Simulation summary

We ran DFT (PBEsol) on MnPtNi (P3m1) (remark: not the ground state) and found that its calculated density is 13.08 g cm⁻³, its average nearest-neighbor distance is 2.515 Å, its lattice parameter along the a axis is 2.704 Å, its lattice constant c is 6.192 Å and its average Pt-site bond length (12 nearest neighbors) is 2.683 Å.
We ran MACE-MPA-0 (machine-learned potential) on SnSiGe₂O₈ (P1̄) and found that its enthalpy of formation is -1.98 eV atom⁻¹.